Calculated properties

Hf2TiS3Se3 (space group P3m1) | PBE+D3(BJ) | elastic stiffness c33 47.19 GPa | elastic stiffness c44 14.71 GPa | ν (Hill average) 0.208
Co3NiSi8 (space group #65), neutral silicon vacancy (next to 2 Co and 2 Ni), 24-atom cell, from the pure elements | PBE (remark: doubtful: it includes the strain energy of another functional's geometry) | defect formation enthalpy ΔH_f 2.16 eV
SrNi2As2 (space group #139), phosphorus incorporated on the arsenic sublattice, under +3% of biaxial strain in the (001) plane (on the ordered crystal's own axes), 25% P | PBE | electronic density of states near the Fermi level (within about 0.4 eV) 0.544 states/eV per atom
ScGaAl2P4 (space group #1) | r²SCAN | theoretical energy gap 1.92 eV
ZrPtSi2 (space group #31) | PBE (remark: without LO-TO splitting) | highest optical phonon frequency at Γ 340 cm^-1
Cu2Sb-type manganese aluminum germanide (100) surface (space group #129), 5.8 Å film | PBEsol | electronic density of states near the Fermi level (within about 0.2 eV) 0.791 states/eV per atom | spin polarisation of the electronic states near the Fermi level -23.14 % | largest single-site spin moment (m_max) 2.424 Bohr magnetons
Bi2Sb4Te9 (space group P-1), I substituting for Te (site 3 of 5), 1 in 18 | r²SCAN+rVV10 | theoretical E_gap (HOMO-LUMO) 0.000 eV
hexagonal-diamond germanium (11-20) surface, 10.0 Å film, hydrogen-capped | PW91 | electron affinity (EA) 3.60 eV
zinc blende cadmium oxide (110) surface, 5.5 Å film | r²SCAN+D4 (remark: doubtful: it includes the strain energy of another functional's geometry) | specific surface energy 0.99 J/m² [lab value: CdO (Fm-3m): mean surface energy 0.5 J/m² (rough surface enthalpy from heat of dissolution of powder, heat of solution calorimetry)]
GaAl2As3 (space group Imm2), Si substituting for Al, 25% Si | PBE+D3 | theoretical largest E_g near the Fermi energy 0.728 eV | theoretical E_gap (HOMO-LUMO) 0.000 eV
chalcopyrite zinc germanium phosphide (space group #122), neutral phosphorus vacancy, 32-atom cell, from the pure elements | PET-OMat-S (machine-learned potential) | defect formation enthalpy ΔH_f 1.86 eV
Cu3Al4 (100) surface (space group #12), 17.4 Å film | r²SCAN | electronic density of states near the Fermi level (within about 0.2 eV) 0.328 states/eV per atom
MgZnO2, (110) film, about 8 Å thick ({100} on the underlying cubic axes), with Ge for the outermost Zn | PBEsol | electron affinity (EA) 2.44 eV
tetradymite-type Sb2SeTe2, sheet, 1 layer | PBEsol+D3(BJ) | electron affinity (EA) 4.26 eV
orthorhombic lanthanum cuprate, neutral oxygen vacancy (5-fold site), 28-atom cell | AM05 | electronic density of states near the Fermi level (within about 0.4 eV) 0.107 states/eV per atom
rhombohedral bismuth | LDA (remark: doubtful) | electronic density of states near the Fermi level (within about 0.2 eV) 0.057 states/eV per atom
CoAuSi2 (010) surface (space group #31), 16.4 Å film | PW91 | specific surface energy 1.21 J/m²
HfTiN2Cl2 (space group #11) | PBE+D3(BJ) | mean atomic volume 17.9 Å³ per atom
sphalerite-type cadmium selenide (110) surface, 6.6 Å film | r²SCAN | specific surface energy 0.39 J/m²
YSc2N3 (space group P-3m1), (10-10) surface, 8.4 Å film | LDA | workfunction 3.87 eV
Hf2ZrTiS8, sheet | SCAN | ionization energy 6.62 eV
CoPt2Ni (space group Pmmm) | BLYP | electronic density of states near the Fermi level (within about 0.2 eV) 1.143 states/eV per atom | mean carrier speed at the Fermi energy 3.220 10⁵ m/s | spin polarisation of the electronic states near the Fermi level -51.98 % | largest single-site spin moment (m_max) 1.835 Bohr magnetons
zinc-blende HgSe (space group F-43m), (110) surface, 13.0 Å film | PBEsol | electron affinity (EA) 5.02 eV
Ti4Mo4C5 (space group Cm), Hf substituting for Ti (site 2 of 3), 1 in 8 | PET-OMAD-S (machine-learned potential) | substitution energy E_sub 0.18 eV